crystal; space group; case; method; remark; defect formation energy [eV]
InGa5P4As2; Cm; neutral arsenic antisite on the phosphorus site (As_P) (site 3 of 4), 36-atom cell, from the pure elements; DFT (PBEsol); -; 0.2
CdZn2STe2; C222; neutral Te-on-Cd antisite, 24-atom cell, from the pure elements; hybrid DFT (HSE06); doubtful: it includes the strain energy of another functional's geometry; 2.5
TiNbMo6; Amm2; neutral Ti-on-Nb antisite, 32-atom cell, from the pure elements; OFR2; doubtful: it includes the strain energy of another functional's geometry; 0.0
anti-ThCr2Si2-type La2BiO2; -; neutral oxygen vacancy (V_O), 25-atom cell, from the pure elements; DFT (PBEsol); -; 5.9
InGa3PAs3; R3m; neutral arsenic antisite on the phosphorus site (As_P), 32-atom cell, from the pure elements; hybrid DFT (HSE06); doubtful: it includes the strain energy of another functional's geometry; 0.0
In2Ga4BP7; Cm; neutral phosphorus vacancy (V_P) (site 5 of 7), 28-atom cell, from the pure elements; hybrid DFT (HSE06); doubtful: it includes the strain energy of another functional's geometry; 2.0
Li2Cd2PSb; R3m; neutral cadmium self-interstitial (Cd_i), 24-atom cell, from the pure elements; PET-OMat-S (machine-learned potential); -; 1.7
Hf3Zr3PdSb2; P31m; neutral hafnium vacancy (V_Hf), 27-atom cell, from the pure elements; DFT (PBEsol); -; 2.5
monoclinic KLuW2O8; -; neutral oxygen vacancy (V_O) (site 4 of 4), 24-atom cell, from the pure elements; DFT (r2SCAN); -; 5.9
InMnTiS3; Cmcm; neutral sulfur antisite on the titanium site (S_Ti), 36-atom cell, from the pure elements; DFT (r2SCAN); "not the ground state; doubtful"; 6.0
Mg2RhBiO6; R3; neutral bismuth antisite on the magnesium site (Bi_Mg) (site 2 of 2), 40-atom cell, from the pure elements; SevenNet-0+D3(BJ) (machine-learned potential); -; 2.9
Zn13Al2; R-3m; neutral aluminum antisite on the zinc site (Al_Zn) (9-fold site), 30-atom cell, Zn-rich; DFT (PBEsol); doubtful: the cells may differ in a second way, such as a distortion that only some of them made, so their differences needn't come from the stated change; -1.0